DFT results

harmonic transition-state theory on optB88-vdW//rev-vdW-DF2 predicts that the reaction MoCl4* + B* → MoCl3* + BCl* on Mo(110) (remark: the same calculation in rev-vdW-DF2 missed its lab check on barriers; further bonds break past the saddle) has a log10 of the forward rate constant in s⁻¹ (200 °C, per site at unit coverages) of 2.4, a log10 of the forward rate constant in s⁻¹ (300 °C, per site at unit coverages) of 4.3, a log10 of the forward rate constant in s⁻¹ (400 °C, per site at unit coverages) of 5.6 and a log10 of the backward rate constant in s⁻¹ (300 °C, per site at unit coverages) of 11.5.

harmonic transition-state theory on RPBE//rev-vdW-DF2 gives the reaction Ru(Cp)* + O* → Ru(cyclo[CCHCHCHCH])* + OH* on Ru(10-11) a log10 of the forward rate constant in s⁻¹ (200 °C, per site at unit coverages) of -6.9, a log10 of the forward rate constant in s⁻¹ (300 °C, per site at unit coverages) of -3.6, a log10 of the forward rate constant in s⁻¹ (400 °C, per site at unit coverages) of -1.2 and a log10 of the backward rate constant in s⁻¹ (300 °C, per site at unit coverages) of 6.4.